First-principles data

MnCo4Al5 [P4/mmm] / optPBE-vdW (remark: doubtful: it includes the strain energy of another functional's geometry) / E_form -0.53 eV atom⁻¹
Mo3Pd5 [Pmm2] / DFT-HSE06 / E_form -0.04 eV atom⁻¹
C5CrSi3Ta [P3m1, no. 156] / RPA@PBEsol (remark: doubtful: it includes the strain energy of another functional's geometry) / E_form 0.01 eV atom⁻¹
OSiSn3 [Cmcm, no. 63] / MACE-MPA-0 (machine-learned potential) (remark: doubtful: it relaxed to a cell whose proportions differ from the given one's by over 8%) / E_form -0.19 eV atom⁻¹
CoPtRuTa [Pmmm, no. 47] / BEEF-vdW / E_form -0.40 eV atom⁻¹
CaHHgP [R-3m, no. 166] / AM05 (remark: doubtful: it includes the strain energy of another functional's geometry) / E_form -0.57 eV atom⁻¹
Sn3Ge4Si3 [Imm2] / SevenNet-0 (machine-learned potential) / E_form 0.08 eV atom⁻¹
AlBiSe [Pnma, no. 62] / LAK / E_form -0.48 eV atom⁻¹
HfSe6V2 [C2/m, no. 12] / DFT (LDA) (remark: doubtful: it includes the strain energy of another functional's geometry) / E_form -0.89 eV atom⁻¹
AuNb [P4/mmm, no. 123] / RPA@PBEsol (remark: doubtful: it includes the strain energy of another functional's geometry) / E_form -0.13 eV atom⁻¹
magnesium orthosilicate [C2/m, no. 12] / RPA@r²SCAN / E_form -2.88 eV atom⁻¹ [lab value: Mg2SiO4 (forsterite, Pnma): formation enthalpy = -520.4 kcal/mol, or -3.224 eV/atom (298 K)]
LaBiAl2O6 [P-3m1] / DFT-PBEsol / E_form -2.59 eV atom⁻¹
Ag3PSe4 [P-43m, no. 215] / DFT-r2SCAN / E_form -0.10 eV atom⁻¹
PdPt3Ta6Zr6 [R3, no. 146] / OFR2 (remark: doubtful: it includes the strain energy of another functional's geometry) / E_form -0.41 eV atom⁻¹
Bi5CN4 [I4/m, no. 87] / PET-OMAD-S (machine-learned potential) / E_form 0.85 eV atom⁻¹
Al3Ga3N4Sb2 [P3m1, no. 156] / DFT-HSE06 (remark: doubtful: it includes the strain energy of another functional's geometry) / E_form -0.62 eV atom⁻¹
Ca2OSe [P4/nmm, no. 129] / DFT (LDA) (remark: doubtful: it includes the strain energy of another functional's geometry) / E_form -2.64 eV atom⁻¹
PbS2Sn [P4/mmm, no. 123] / DFT-HSE06 (remark: doubtful: it includes the strain energy of another functional's geometry) / E_form -0.43 eV atom⁻¹
Nb3TeBr7 [P3m1] / rev-vdW-DF2 / E_form -1.14 eV atom⁻¹
Hf2NbSe6 [C2/m] / vdW-DF (remark: doubtful: it includes the strain energy of another functional's geometry) / E_form -1.13 eV atom⁻¹
HgSe5Sn4 [I4/mmm, no. 139] / DFT-HSE06 (remark: doubtful: it includes the strain energy of another functional's geometry) / E_form -0.34 eV atom⁻¹
CaGeHg [Pnma, no. 62] / DFT (LDA) / E_form -0.58 eV atom⁻¹
H22N2O6P2Si6 [P21/c, no. 14] / optB86b-vdW (remark: doubtful: it includes the strain energy of another functional's geometry) / E_form -0.55 eV atom⁻¹
InMnNi6 [P4/mmm, no. 123] / WC (remark: doubtful: it includes the strain energy of another functional's geometry) / E_form -0.08 eV atom⁻¹